Simulation summary

r2SCAN gives magnesium zinc nitride (Mg2ZnN2) in I4/mmm a bulk modulus of 121 GPa.

r²SCAN+rVV10 gives As3Se4 in C2/m a volume of 23.1 Å³ per atom.